Q: What does r2SCAN on HSE06 geometries give for a pair made of a substitutional nitrogen dopant and an interstitial oxygen atom in diamond cubic Si [Fd-3m] (charge 0, spin 1/2, about C1 symmetry, nucleus: Si with 4 Si at 2.35 to 2.36 Å, 3.73 Å from the atom with the most spin)?
A: The local spin population from Voronoi analysis is 0.034 electrons.